DFT results

Compound & Space group & System & Theory & Result \\
\hline
orthorhombic Co3 Mo3 Ni2 & Pmm2 & - & DFT (PBEsol) & lowest ω$_{opt}$(Γ) (< 0 if imaginary) 103.8 cm^-1 \\
orthorhombic Ba4 Bi1 Ni1 O8 & Cmmm & +4.5% uniaxial strain along [001] & DFT (PBEsol) & volume 16.0 Å³/atom \\
monoclinic O5 Ta2 & C2/m & - & WC & conduction-band effective mass 0.72 m_e \\
InAl2NP2 & P3m1 & - & PET-OMat-S (machine-learned potential) & volume 18.8 Å³/atom \\